Computed values

Formula, Symmetry, Functional, Interband ε2 at 0.5 eV, Interband ε2 at 0.75 eV, Interband ε2 at 1 eV, Interband ε2 at 1.25 eV, Interband ε2 at 1.5 eV, Interband ε2 at 2 eV
Ga1 Ir2 Li6, R-3m, r²SCAN, 15, 12, 15, 23, 21, 16